DFT results

r2SCAN gives Y2CuAu3 (P4mm) an Y-4d N(EF) per eV per Y atom of 0.56, a Cu-3d N(EF) per eV per Cu atom of 0.037 and an Au-5d N(EF) per eV per Au atom of 0.034.
r2SCAN predicts that La2Pd5Cu2Ag (P4/mbm) has a La-5d N(EF) per eV per La atom of 0.47, a La-4f N(EF) per eV per La atom of 0.066, a Pd-4d N(EF) per eV per Pd atom of 0.10, a Cu-3d N(EF) per eV per Cu atom of 0.035 and an Ag-4d N(EF) per eV per Ag atom of 0.018.
r2SCAN predicts that HfTiCoNi (F-43m) has a Hf-5d N(EF) per eV per Hf atom of 0.67, a Ti-3d N(EF) per eV per Ti atom of 1.06, a Co-3d N(EF) per eV per Co atom of 0.27 and a Ni-3d N(EF) per eV per Ni atom of 0.60.
r2SCAN+rVV10 gives BaMn4Se8 (R-3m) a Ba-5d N(EF) per eV per Ba atom of 0.31, a Mn-3d N(EF) per eV per Mn atom of 0.62 and a Se-4p N(EF) per eV per Se atom of 0.62.
r2SCAN gives TiW (P21/m) a Ti-3d N(EF) per eV per Ti atom of 1.03 and a W-5d N(EF) per eV per W atom of 0.55.
r2SCAN gives Cr4PuSe8 (R-3m) a Cr-3d N(EF) per eV per Cr atom of 0.23, a Pu-6d N(EF) per eV per Pu atom of 0.034, a Pu-5f N(EF) per eV per Pu atom of 4.41 and a Se-4p N(EF) per eV per Se atom of 0.38.
r2SCAN+rVV10 gives Bi3Sb2 (Cm) a Bi-6s N(EF) per eV per Bi atom of 0.005, a Bi-6p N(EF) per eV per Bi atom of 0.019, a Sb-5s N(EF) per eV per Sb atom of 0.003 and a Sb-5p N(EF) per eV per Sb atom of 0.036.
r2SCAN gives Mg2TiIr5Si2 (P4/mbm) a Ti-3d N(EF) per eV per Ti atom of 0.26, an Ir-5d N(EF) per eV per Ir atom of 0.24 and a Si-3p N(EF) per eV per Si atom of 0.17.
r2SCAN predicts that Sr3Zn3Ga8 (C2/m) has a Sr-4d N(EF) per eV per Sr atom of 0.36, a Zn-3d N(EF) per eV per Zn atom of 0.013, a Ga-4s N(EF) per eV per Ga atom of 0.072 and a Ga-4p N(EF) per eV per Ga atom of 0.33.
r2SCAN gives SrPdAl4 (Pmma) a Sr-4d N(EF) per eV per Sr atom of 0.30, a Pd-4d N(EF) per eV per Pd atom of 0.15 and an Al-3p N(EF) per eV per Al atom of 0.19.
r2SCAN+rVV10 gives Sr8SbP4 (C2/m) a Sr-4d N(EF) per eV per Sr atom of 0.091, a Sb-5s N(EF) per eV per Sb atom of 0.006, a Sb-5p N(EF) per eV per Sb atom of 0.093 and a P-3p N(EF) per eV per P atom of 0.041.
r2SCAN gives Ni20Sn3B6 (Fm-3m) a Ni-3d N(EF) per eV per Ni atom of 0.72, a Sn-5s N(EF) per eV per Sn atom of 0.047, a Sn-5p N(EF) per eV per Sn atom of 0.36 and a B-2p N(EF) per eV per B atom of 0.31.
r2SCAN predicts that Sr4Mg3Al5 (P63/mmc) has a Sr-4d N(EF) per eV per Sr atom of 0.53 and an Al-3p N(EF) per eV per Al atom of 0.33.
r2SCAN gives PdSi2P3 (Imm2) a Pd-4d N(EF) per eV per Pd atom of 0.25, a Si-3p N(EF) per eV per Si atom of 0.029 and a P-3p N(EF) per eV per P atom of 0.094.
r2SCAN+rVV10 predicts that AgSb6Te10 (R-3m) has an Ag-4d N(EF) per eV per Ag atom of 0.20, a Sb-5s N(EF) per eV per Sb atom of 0.10, a Sb-5p N(EF) per eV per Sb atom of 0.048, a Te-5s N(EF) per eV per Te atom of 0.006 and a Te-5p N(EF) per eV per Te atom of 0.34.
r2SCAN predicts that Y2MgRh4As3 (P-4m2) has an Y-4d N(EF) per eV per Y atom of 0.50, a Rh-4d N(EF) per eV per Rh atom of 0.35, an As-4s N(EF) per eV per As atom of 0.021 and an As-4p N(EF) per eV per As atom of 0.26.
r2SCAN gives Sc4NiRu2Sn (R-3m) a Sc-3d N(EF) per eV per Sc atom of 0.30, a Ni-3d N(EF) per eV per Ni atom of 0.35, a Ru-4d N(EF) per eV per Ru atom of 0.40, a Sn-5s N(EF) per eV per Sn atom of 0.046 and a Sn-5p N(EF) per eV per Sn atom of 0.22.
r2SCAN gives Rh2IrPt (R-3m) a Rh-4d N(EF) per eV per Rh atom of 1.30, an Ir-5d N(EF) per eV per Ir atom of 1.08 and a Pt-5d N(EF) per eV per Pt atom of 0.98.
r2SCAN gives FePt3 (P63/mmc) a Fe-3d N(EF) per eV per Fe atom of 0.47 and a Pt-5d N(EF) per eV per Pt atom of 0.50.
r2SCAN gives SrPt (Cmcm) a Sr-4d N(EF) per eV per Sr atom of 0.078 and a Pt-5d N(EF) per eV per Pt atom of 0.11.
r2SCAN predicts that SrIrZn2Ga (P4/mmm) has a Sr-4d N(EF) per eV per Sr atom of 0.83, an Ir-5d N(EF) per eV per Ir atom of 0.38, a Zn-3d N(EF) per eV per Zn atom of 0.006, a Ga-4s N(EF) per eV per Ga atom of 0.009 and a Ga-4p N(EF) per eV per Ga atom of 0.29.
r2SCAN predicts that La3CS2 (C2/c) has a La-5d N(EF) per eV per La atom of 0.46, a La-4f N(EF) per eV per La atom of 0.073, a C-2p N(EF) per eV per C atom of 0.14 and a S-3p N(EF) per eV per S atom of 0.043.
r2SCAN+rVV10 predicts that Sr2CaAuN (P4/mmm) has a Sr-4d N(EF) per eV per Sr atom of 0.47, a Ca-3d N(EF) per eV per Ca atom of 0.36, an Au-5d N(EF) per eV per Au atom of 0.027 and a N-2p N(EF) per eV per N atom of 0.16.
r2SCAN predicts that Y2Rh2Si3 (Cmcm) has an Y-4d N(EF) per eV per Y atom of 0.61, a Rh-4d N(EF) per eV per Rh atom of 0.57 and a Si-3p N(EF) per eV per Si atom of 0.26.